{"formula": "In2Al3P2Sb3", "sg": "#8", "xc": "B1WC", "calculated direct band gap [eV]": 1.499}
{"formula": "Cu3V", "sg": "#194", "xc": "mBEEF", "remark": "doubtful: it includes the strain energy of another functional's geometry", "formation enthalpy [eV atom⁻¹]": 0.1}